With r2SCAN on HSE06 geometries, we obtain for the S–Ba complex (S_{O}–Ba_{Hf}) in monoclinic hafnium(IV) oxide (charge +1, spin 1/2, on the O site with 3 Hf at a mean 2.08 Å, about C1 symmetry, nucleus: Hf with 6 O at 2.02 to 2.22 Å and 1 S at 2.48 Å, 2.48 Å from the atom with the most spin) (remark: this charge is never the stable one; the isotropic part lacks core polarization) an isotropic component of the ¹⁷⁷Hf hyperfine tensor of -14.7 MHz and a ¹⁷⁷Hf anisotropic hyperfine parameter b (A∥ = a + 2b) of -0.94 MHz.